According to r²SCAN+rVV10, wurtzite GaN with Mg on 25% of the cation sites and Mo on 8.33% of the cation sites (stress-free, one quasi-random Ga32Mg12Mo4N48 cell, single domain) (remark: this method missed its lab check; the gap is narrow, which makes responses unsure) has a piezoelectric constant d33 of 5.4 pm/V, a piezoelectric constant d31 of -2.2 pm/V, a piezoelectric constant d15 of -3.5 pm/V and a piezoelectric constant d33,f of a clamped film (along c) of 3.87 pm/V. At the HSE06 level, Pca2₁ ZrO2 with In on 12.5% and Nb on 12.5% of the cation sites (stress-free, one quasi-random Zr24In4Nb4O64 cell, single domain, axis 1 the long one and 3 along the polarization as counted from fluorite) (remark: not checked against measurements) shows a piezoelectric constant d33 of -2.9 pm/V, a piezoelectric constant d31 of -16.3 pm/V, a piezoelectric constant d32 of -2.1 pm/V, a piezoelectric constant d15 of -9.1 pm/V, a piezoelectric constant d24 of 6.8 pm/V and a piezoelectric constant d33,f of a clamped film (along c) of -5.65 pm/V. According to r²SCAN+rVV10, Be-substituted wurtzite Zn0.67Mg0.33O (8.33% cation-site substitution) (stress-free, one quasi-random Zn28Mg16Be4O48 cell, single domain) (remark: this method missed its lab check) has a piezoelectric constant d33 of 14.5 pm/V, a piezoelectric constant d31 of -6.6 pm/V, a piezoelectric constant d15 of -9.6 pm/V and a piezoelectric constant d33,f of a clamped film (along c) of 7.29 pm/V. At the r²SCAN+rVV10 level, Pca2₁ HfO2 with Y on 3.12% and Ta on 3.12% of the cation sites (stress-free, one quasi-random Hf30YTaO64 cell, single domain, axis 1 the long one and 3 along the polarization as counted from fluorite) (remark: not checked against measurements) shows a piezoelectric constant d33 of -2.1 pm/V, a piezoelectric constant d31 of -2.8 pm/V, a piezoelectric constant d32 of -1.8 pm/V, a piezoelectric constant d15 of -2.4 pm/V, a piezoelectric constant d24 of 6.7 pm/V and a piezoelectric constant d33,f of a clamped film (along c) of -3.56 pm/V. According to PBEsol, Pca2₁ ZrO2 with La on 3.12% and Nb on 3.12% of the cation sites (stress-free, one quasi-random Zr30LaNbO64 cell, single domain, axis 1 the long one and 3 along the polarization as counted from fluorite) (remark: not checked against measurements) has a piezoelectric constant d33 of -2.9 pm/V, a piezoelectric constant d31 of -3.4 pm/V, a piezoelectric constant d32 of -2.7 pm/V, a piezoelectric constant d15 of -3.4 pm/V, a piezoelectric constant d24 of 10.5 pm/V and a piezoelectric constant d33,f of a clamped film (along c) of -4.88 pm/V. At the HSE06 level, w-GaN with 6.25% Ge and 2.08% compensating vacancies on the cation sublattice (stress-free, one quasi-random Ga44Ge3N48 cell, single domain) (remark: the same calculation in r2SCAN+rVV10 missed its lab check) shows a piezoelectric constant d33 of 2.7 pm/V, a piezoelectric constant d31 of -1.4 pm/V, a piezoelectric constant d15 of -3.1 pm/V and a piezoelectric constant d33,f of a clamped film (along c) of 2.04 pm/V. At the r²SCAN+rVV10 level, wurtzite GaN with Er on 8.33% of the cation sites (stress-free, one quasi-random Ga44Er4N48 cell, single domain) (remark: this method missed its lab check) shows a piezoelectric constant d33 of 4.6 pm/V, a piezoelectric constant d31 of -2.2 pm/V, a piezoelectric constant d15 of -3.5 pm/V and a piezoelectric constant d33,f of a clamped film (along c) of 3.21 pm/V. At the HSE06 level, ZnO (wurtzite, [V_O] = 4.17% of O sites, uncompensated) (stress-free, Zn48O46 cell, single domain) (remark: not checked against measurements; may be wrong, to judge by measurements) shows a piezoelectric constant d33 of 9.1 pm/V, a piezoelectric constant d31 of -4.2 pm/V, a piezoelectric constant d15 of -8.3 pm/V and a piezoelectric constant d33,f of a clamped film (along c) of 5.26 pm/V. At the PBEsol level, Pca2₁ ZrO2 with Ba on 3.12% and Ta on 6.25% of the cation sites (stress-free, one quasi-random Zr29Ta2BaO64 cell, single domain, axis 1 the long one and 3 along the polarization as counted from fluorite) (remark: not checked against measurements) shows a piezoelectric constant d33 of -2.8 pm/V, a piezoelectric constant d31 of -3.6 pm/V, a piezoelectric constant d32 of -2.8 pm/V, a piezoelectric constant d15 of -2.9 pm/V, a piezoelectric constant d24 of 11.1 pm/V and a piezoelectric constant d33,f of a clamped film (along c) of -4.92 pm/V. At the HSE06 level, ZrO2:Tb (Pca2₁, 6.25% cation-site substitution, 1.56% of O sites vacant for charge balance) (stress-free, one quasi-random Zr30Tb2O63 cell, single domain, axis 1 the long one and 3 along the polarization as counted from fluorite) (remark: not checked against measurements) shows a piezoelectric constant d33 of -0.7 pm/V, a piezoelectric constant d31 of -2.0 pm/V, a piezoelectric constant d32 of -2.9 pm/V, a piezoelectric constant d15 of -1.5 pm/V, a piezoelectric constant d24 of 9.6 pm/V and a piezoelectric constant d33,f of a clamped film (along c) of -2.27 pm/V. According to PBEsol, polar orthorhombic (Pca21) HfO2 with Ce on 3.12% of the cation sites (stress-free, one quasi-random Hf31CeO64 cell, single domain, axis 1 the long one and 3 along the polarization as counted from fluorite) (remark: not checked against measurements) has a piezoelectric constant d33 of -2.2 pm/V, a piezoelectric constant d31 of -2.5 pm/V, a piezoelectric constant d32 of -1.9 pm/V, a piezoelectric constant d15 of -2.3 pm/V, a piezoelectric constant d24 of 7.6 pm/V and a piezoelectric constant d33,f of a clamped film (along c) of -3.61 pm/V. According to HSE06, polar orthorhombic (Pca21) HfO2 with Gd on 6.25% of the cation sites, Ce on 3.12% of the cation sites and compensating vacancies on 1.56% of the O sites (stress-free, one quasi-random Hf29Gd2CeO63 cell, single domain, axis 1 the long one and 3 along the polarization as counted from fluorite) (remark: not checked against measurements) has a piezoelectric constant d33 of -1.6 pm/V, a piezoelectric constant d31 of -3.4 pm/V, a piezoelectric constant d32 of -1.7 pm/V, a piezoelectric constant d15 of -3.1 pm/V, a piezoelectric constant d24 of 6.1 pm/V and a piezoelectric constant d33,f of a clamped film (along c) of -3.14 pm/V. According to PBEsol, polar orthorhombic (Pca21) Hf0.5Zr0.5O2 with Y on 12.5% of the cation sites, Ge on 6.25% of the cation sites and compensating vacancies on 3.12% of the O sites (stress-free, one quasi-random Hf13Zr13Y4Ge2O62 cell, single domain, axis 1 the long one and 3 along the polarization as counted from fluorite) (remark: not checked against measurements; functionals disagree widely) has a piezoelectric constant d33 of -3.3 pm/V and a piezoelectric constant d33,f of a clamped film (along c) of -3.93 pm/V. According to HSE06, ZnO in the wurtzite structure (stress-free, single domain) (remark: may be wrong, to judge by measurements) has a piezoelectric constant d33 of 9.9 pm/V, a piezoelectric constant d31 of -4.8 pm/V, a piezoelectric constant d15 of -10.2 pm/V and a piezoelectric constant d33,f of a clamped film (along c) of 5.30 pm/V. At the PBEsol level, Pca2₁ ZrO2 with Gd on 6.25% and Nb on 6.25% of the cation sites (stress-free, one quasi-random Zr28Gd2Nb2O64 cell, single domain, axis 1 the long one and 3 along the polarization as counted from fluorite) (remark: not checked against measurements) shows a piezoelectric constant d33 of -2.8 pm/V, a piezoelectric constant d31 of -3.0 pm/V, a piezoelectric constant d32 of -3.0 pm/V, a piezoelectric constant d15 of -3.4 pm/V, a piezoelectric constant d24 of 10.9 pm/V and a piezoelectric constant d33,f of a clamped film (along c) of -4.82 pm/V. At the r2SCAN level, B4 Al0.75Sc0.25N with 2.08% cation deficiency and 2.08% nitrogen deficiency in the form of charge-compensating vacancies (stress-free, one quasi-random Al35Sc12N47 cell, single domain) shows a piezoelectric constant d33 of 17.6 pm/V, a piezoelectric constant d31 of -5.8 pm/V, a piezoelectric constant d15 of -2.0 pm/V and a piezoelectric constant d33,f of a clamped film (along c) of 11.34 pm/V.